First-principles data

- Y4Zn3In in R-3m, Pb substituting for In, 1 in 4: DFT-r2SCAN substitutional energy -0.06 eV
- monoclinic barium lanthanum silver sulfide Ba$_{2}$LaAg$_{5}$S$_{6}$ in C2/m, Br substituting for S (BrS) (next to 5 Ag), 1-in-12 replacement: SevenNet-l3i5+D3(BJ) (machine-learned potential) substitutional energy -0.09 eV
- tetragonal intermetallic Hf$_{3}$VIr$_{12}$ in P4/mmm, Au substituting for Ir (Au$_{Ir}$) (site 2 of 5), 1-in-24 replacement: r2SCAN+SOC (remark: doubtful: it includes the strain energy of another functional's geometry) substitutional energy 1.22 eV
- tetragonal gold nickel telluride AuNi$_{5}$Te$_{8}$ in I$\bar{4}$m2, Co substituting for Ni (CoNi) (4-fold site), 1-in-10 replacement: MS1 (remark: doubtful: it includes the strain energy of another functional's geometry) substitutional energy 0.55 eV
- rhombohedral Sc$_{2}$PBi in R$\bar{3}$m, Zr substituting for Sc (ZrSc), 1-in-14 replacement: DFT-r2SCAN substitutional energy 0.50 eV
- orthorhombic zirconium tungstate in Pmn2$_{1}$, La substituting for Zr (LaZr), 1-in-4 replacement: r2SCAN+rVV10 substitutional energy 2.99 eV
- WCo8 in I4/mmm, Zn substituting for Co (next to 10 Co and 2 W), 1 in 24: DFT-PBEsol substitutional energy 0.07 eV
- triclinic BiSbSe$_{2}$Te in P$\bar{1}$, I substituting for Se (ISe) (next to 2 Bi and 1 Sb), 1-in-12 replacement: MACE-MPA-0+D3(BJ) (machine-learned potential) substitutional energy -0.21 eV
- trigonal zirconium rhodium antimonide Zr$_{6}$RhSb$_{2}$ in P31m, In substituting for Sb (InSb), 1-in-6 replacement: r2SCAN+SOC (remark: doubtful: it includes the strain energy of another functional's geometry) substitutional energy 1.50 eV
- hexagonal intermetallic WAl$_{5}$ in P6$_{3}$22, Pb substituting for Al (PbAl) (site 1 of 3), 1-in-40 replacement: DFT-PBEsol substitutional energy 2.42 eV
- MgVO3 in Cmcm, Na substituting for Mg, 1 in 6: DFT-r2SCAN substitutional energy 2.17 eV
- LiBeSb in Cmc21, Mg substituting for Li, 1 in 8: DFT-HSE06 substitutional energy 1.87 eV
- rhombohedral BaSb$_{2}$B$_{2}$O$_{7}$ in R32, As substituting for Sb (AsSb), 1-in-8 replacement: SG4 substitutional energy 0.00 eV
- trigonal intermetallic LaIrSn in P31m, In substituting for Sn (InSn), 1-in-9 replacement: vdW-DF-cx (remark: doubtful: it includes the strain energy of another functional's geometry) substitutional energy 0.57 eV
- trigonal yttrium gold aluminum germanide Y$_{3}$AuAl$_{3}$Ge$_{2}$ in P31m, Lu substituting for Y (LuY), 1-in-9 replacement: PET-OMAD-S (machine-learned potential) substitutional energy 0.29 eV
- B-divanadium pentoxide, Re substituting for vanadium (Re$_{V}$), 1-in-8 replacement: r2SCAN+D3(BJ) substitutional energy 2.49 eV
- orthorhombic rubidium zinc telluride Rb$_{2}$ZnTe$_{2}$ in Ibam, Se substituting for Te (SeTe), 1-in-12 replacement: r2SCAN+rVV10 (remark: doubtful: it includes the strain energy of another functional's geometry) substitutional energy -0.38 eV
- Au2Ag3 in I4/mmm, In substituting for Ag (next to 8 Ag and 4 Au), 1 in 15: DFT-r2SCAN (remark: doubtful) substitutional energy -0.28 eV
- cubic intermetallic Cu$_{2}$In in Fd$\bar{3}$m, Ga substituting for In (GaIn), 1-in-8 replacement: DFT-PBEsol substitutional energy 0.12 eV
- orthorhombic InS in Pnnm, Be substituting for S, 1 in 16: PET-OMat-S (machine-learned potential) substitutional energy 2.81 eV
- Hg2Zn2S3Te in Pm, Sb substituting for S (site 3 of 6), 1 in 12: BEEF-vdW (remark: doubtful) substitutional energy 1.28 eV
- Nb3Ru in Fm-3m, Ti substituting for Nb (next to 8 Nb), 1 in 24: DFT-r2SCAN substitutional energy 0.11 eV
- tetragonal zirconium gallium selenide ZrGaSe in P4/nmm, S substituting for Se (SSe), 1-in-8 replacement: PET-OMat-S (machine-learned potential) substitutional energy -0.32 eV
- L12 AuCu3 in Pm-3m, Mn substituting for Cu, 1 in 24: DFT-PBEsol substitutional energy 0.40 eV